DFT results

When the second transition state in the aqueous oxidation of the In-As bond of In(OH)2(H2O)-AsH2 (a cluster model of InAs) by H2O2 with H3O⁺ (3 further explicit waters, etchant at 1 mol/L, its parts already together, multistep oxidation; at this point: 2 H transfers) is calculated with B3LYP-D4/C-PCM, the In–As distance to the leaving group is 2.638 Å and the modulus of the imaginary frequency ωi is 280 cm⁻¹. We ran B3LYP-D4/C-PCM on the intermediate in the aqueous oxidation of the In-As bond of InCl2(H2O)-AsH2 (a cluster model of InAs) by H2O2 (3 further explicit waters, etchant at 1 mol/L, multistep oxidation; at this point: with the bond whole and no new group other than water on the metal after the oxidant has split) and found that its In–As distance to the leaving group is 2.689 Å. When the second intermediate in the aqueous cleavage of the In-As bond of In(OH)2(H2O)-AsH2 (a cluster model of InAs) by water (helped by NH3) (3 further explicit waters, etchant at 1 mol/L, a path on which the metal first binds the new group; at this point: with the bond whole and a new group other than water on the metal) is calculated with B3LYP-D4/C-PCM, the In–As distance to the leaving group is 2.869 Å, the In–N distance to the incoming group is 2.298 Å and the angle of the new bond relative to the bond to the leaving group is 88 deg. We ran B3LYP-D4/C-PCM on the second intermediate state on the reaction path for In–As bond rupture by HCl in water-solvated InCl2(H2O)-AsH2 (cluster model for InAs) (3 further explicit waters, etchant at 1 mol/L, its parts already together, a path on which the metal first binds the new group; at this point: with the bond whole and a new group other than water on the metal) and found that its In–As distance to the leaving group is 2.777 Å. We ran B3LYP-D4/C-PCM on the second intermediate in the cleavage of the In–As bond of the InAs cluster model In(OH)2(H2O)-AsH2 by HF2⁻ in aqueous solution (3 further explicit waters, etchant at 1 mol/L, a path on which the metal first binds the new group; at this point: with the bond whole and a new group other than water on the metal) and found that its In–As distance to the leaving group is 2.794 Å, its In–F distance to the incoming group is 2.121 Å and its angle of the new bond relative to the bond to the leaving group is 169 deg.